| crystal | symmetry | system | functional | remark | result | experiment |
|---|---|---|---|---|---|---|
| In2GaAl3Sb6 | P-4m2 | neutral Al interstitial, 24-atom cell | DD-r2SCANH | doubtful | net magnetic moment of the simulation cell (spin only) 0.000 μ_B; maximum site-projected spin moment 0.000 μ_B | - |
| LaPt<sub>2</sub>Zn<sub>2</sub> | I4/mmm | Zn-site Au (AuZn), 1/10 substitution | r²SCAN | - | cell length a 4.041 Å; cell length c 11.98 Å; ⟨d<sub>NN</sub>⟩ (dopant site, 8-fold coordination) 2.794 Å; volume change per atom 0.759 % | - |
| Ru<sub>4</sub>FeIr<sub>4</sub>(1 0 1) slab | I4/mmm | t<sub>film</sub> = 3.4 Å | GGA-PBEsol | - | net spin moment 0.4 Bohr magnetons per atom | - |
| TiHf5Zr3 | P-62m | - | HSE | - | average volume per atom 22 Å³ per atom | - |
| SrAuIn<sub>2</sub>Ge | I4mm | Sr-site Na (NaSr), 1/5 substitution | GGA-PBEsol | - | density of states within about 0.4 eV of the Fermi energy 0.288 states/eV per atom | - |
| Ga<sub>4</sub>Al<sub>2</sub>BP<sub>7</sub> | R3m | Ga-site Cd (CdGa) (site 4 of 4), 1/16 substitution | HSE | doubtful | calculated width of the largest electronic gap close to E<sub>F</sub> 1.136 eV; net magnetic moment of the simulation cell (spin only) 0.000 μ_B; maximum site-projected spin moment 0.000 μ_B | - |
| La<sub>3</sub>RhPt<sub>2</sub>In<sub>3</sub> | P31m | neutral In monovacancy (VIn), vs. pure elements, 27 atoms/cell | SOGGA | doubtful: it includes the strain energy of another functional's geometry | formation energy 2.3 eV | - |
| LaPt<sub>3</sub>Sb | I4mm | - | mBEEF | - | calculated bandgap 0.0 eV | - |
| Pd<sub>3</sub>Te<sub>2</sub> | R32 | neutral Pd on the Te site (PdTe), 35-atom simulation cell | r²SCAN | - | density of states within about 0.4 eV of the Fermi energy 0.483 states/eV per atom | - |
| BaZn<sub>2</sub>AlGe(1 0 0) slab | I4mm | t<sub>film</sub> = 13.3 Å | r²SCAN | - | surface energy per unit area 0.8 J m-2 | - |
| Nb<sub>2</sub>Te<sub>3</sub> | C2/m | - | HSE | - | calculated bandgap 0.0 eV | - |
| BaIn<sub>3</sub>Bi<sub>2</sub>(1 1 0) slab | C2/m | t<sub>film</sub> = 10.6 Å | HSE | - | electron work function 3.4 eV | - |
| NbW(1 1 1) slab | Fd-3m | t<sub>film</sub> = 14.8 Å | HSE | - | density of states within about 0.2 eV of the Fermi energy 0.671 states/eV per atom | - |
| SnSi<sub>3</sub>(0 1 0) slab | Imm2 | H-capped slab of thickness 13.2 Å | N12-SX | - | calculated bandgap 1.0 eV | - |
| L12 YPd<sub>3</sub>(1 1 1) slab | Pm-3m | t<sub>film</sub> = 4.7 Å | HSE | - | calculated bandgap 0.0 eV | bulk YPd3 (Pm-3m): band gap = 0 eV (a metal, no gap) |
| CaBiO<sub>3</sub> | R-3 | - | PBEsol+D3 | - | average volume per atom 15 Å³ per atom | - |